CSe2 (No. 60) was studied in PET-OMAD-S+D3(BJ) (machine-learned potential), where its average volume per atom equals 25 A^3/atom.
Within r2SCAN, TaPtSi (Pnma) is found to have an average volume per atom of 15 A^3/atom.
SrCd2P2 (P-3m1) was studied in PBEsol, where its average volume per atom equals 23 A^3/atom.
KCsI2O6 (No. 6) (+0.75% biaxial strain in the (001) plane) was studied in r2SCAN, where its average volume per atom equals 19 A^3/atom.
Within SevenNet-0 (machine-learned potential), AgPd2RhMg4 (No. 166) is found to have an average volume per atom of 17 A^3/atom.
HfZnBi (I4/mmm) was studied in PBEsol, where its average volume per atom equals 22 A^3/atom.
Within PBEsol, Ni5RuWNb (No. 25) (-3% biaxial strain in the (001) plane) is found to have an average volume per atom of 12 A^3/atom.
Within LDA, PSb2Te4 (No. 166) is found to have an average volume per atom of 28 A^3/atom.